{"compound": "PbSnBeSe3", "space_group": "P2_1/m", "method": "SOGGA", "formation energy [eV per atom]": -0.5}